Task: estimate the GGA-PBEsol result for Au$_2$CuSn$_3$ (#164) (under uniaxial strain of +1% in the [1$\bar{1}$00] direction).
Answer: lattice parameter a 4.293 Å, cell length c 16.01 Å, mass density 10.66 g/cm3, ⟨d$_{NN}$⟩ 2.701 Å, minimum distance from Sn to its nearest neighbors 2.740 Å and longest Sn bond length in the first coordination shell 2.849 Å

Q: What does GGA-PBEsol give for La8N4O3Se3 (Pm)?
A: The cell volume per atom is 21.6 Å3/atom.

Task: estimate the PBE0 result for AlP (#216) (at the lattice parameters of AlAs).
Answer: calculated bandgap 3.26 eV
In the lab, unstrained AlP (F-43m) shows a band gap of 2.45 eV (300 K, indirect).

Q: What does PW91+SOC give for Ta$_3$Ge$_2$Si$_4$ (#5) (under uniaxial strain of +2% in the [100] direction)?
A: The average DOS within approximately ±0.2 eV of the Fermi level is 0.367 states/eV per atom.